Simulation summary

| Compound | Space group | Method | Computed band gap [eV] |
|---|---|---|---|
| SnPt4Rh4 | No. 139 | r2SCAN | 0.0 |